When Pt2PdNi3 in P3m1 is calculated with DFT-r2SCAN, the E_f is -0.01 eV per atom.

We ran EAM (force field) on MgTaCo6 in P4/mmm and found that its wavenumber of the lowest-lying optical phonon at the Brillouin zone centre (negative if imaginary) is 82.26 cm-1.